Simulation summary

r2SCAN predicts that HfTa3Nb2Ru6 (P4mm) has a N(E) within ~0.4 eV of E_F of 0.777 states/eV per atom, a Hill shear modulus of 84.99 GPa, a modulus of elasticity (Hill average) of 228.1 GPa, an elastic tensor component C11 of 394.4 GPa, an elastic tensor component C12 of 147.6 GPa and an elastic tensor component C13 of 187.6 GPa.

PBEsol predicts that In3AsSb2 (P-3m1) (ordered, space group P-3m1, 17% unlike pairs) has a N(E) within ~0.4 eV of E_F of 0.526 states/eV per atom and an E − E(P-3m1 order, 33% unlike pairs) of 0.406 meV per atom.

PBEsol gives Ni2Pt2Al5Si3 (Fmm2) a N(E) within ~0.4 eV of E_F of 0.325 states/eV per atom.

HSE06+D3(BJ) predicts that C6Cl2Sb2S4 (P21/c) has a N(E) within ~0.4 eV of E_F of 0.054 states/eV per atom.

HSE06 predicts that Fe2IrZn (Cmmm) (spins parallel) has a N(E) within ~0.4 eV of E_F of 0.326 states/eV per atom, a spin polarisation near the Fermi level of -8.93 % and a largest single-site spin moment (m_max) of 3.261 Bohr magnetons.

PBEsol predicts that In3Sb2Te (P63/mmc) has a N(E) within ~0.4 eV of E_F of 0.455 states/eV per atom.

PBEsol gives MgSnS2 (Pmmm) a N(E) within ~0.4 eV of E_F of 0.070 states/eV per atom.

HSE06 gives Cu3Au-type PtNi3 (non-spin-polarized) a N(E) within ~0.4 eV of E_F of 0.950 states/eV per atom.

r2SCAN predicts that PtTeO (P4/nmm) (fixed NiTeO cell) has a N(E) within ~0.4 eV of E_F of 0.442 states/eV per atom.

PBEsol+SOC predicts that La2Fe4RhB4 (Fmmm) has a N(E) within ~0.4 eV of E_F of 0.728 states/eV per atom, a largest single-site spin moment (m_max) of 1.227 Bohr magnetons and a largest orbital moment magnitude on any atom of 0.051 Bohr magnetons.

r2SCAN gives La3Pd4Ga4 (Immm) (fixed La3Pd4Si4 cell) a N(E) within ~0.4 eV of E_F of 0.708 states/eV per atom.

r2SCAN+rVV10 predicts that VTi3S4Te4 (P3m1) has a N(E) within ~0.4 eV of E_F of 0.507 states/eV per atom, a spin polarisation near the Fermi level of 20.22 % and a largest single-site spin moment (m_max) of 1.500 Bohr magnetons.

PBEsol gives ZnIrF6 (P-31c) a N(E) within ~0.4 eV of E_F of 0.612 states/eV per atom, a spin polarisation near the Fermi level of -58.91 %, a Hill shear modulus of 24.00 GPa, a modulus of elasticity (Hill average) of 60.75 GPa, an elastic tensor component C11 of 60.39 GPa and an elastic tensor component C12 of 23.97 GPa.

N12 gives IrGe4 (P3121) (-4.5% (0001) biaxial strain) a N(E) within ~0.4 eV of E_F of 0.261 states/eV per atom.

PBEsol predicts that Mg3Y3RhCuZn (P-62c) (strained +1.12% in shear between [1-100] and [11-20]) has a N(E) within ~0.4 eV of E_F of 0.719 states/eV per atom, a strain energy per atom of 0.209 meV per atom and a shear stress of 0.276 GPa.

vdW-DF-C09 predicts that In3N2Sb (P31m) (+2% axial strain along [0001] at fixed cross-section) has a N(E) within ~0.4 eV of E_F of 0.228 states/eV per atom.